compound & space group & method & result \\
\hline
Li$_2$Nd$_3$In$_4$ & C2/m & DFT-r2SCAN & bulk modulus 50 GPa \\
calcium magnesium oxide & Pmmn & AFQMC on cohesion (against r2SCAN) & ΔE$_{coh}$ (AFQMC − DFT) -0.11 eV per atom \\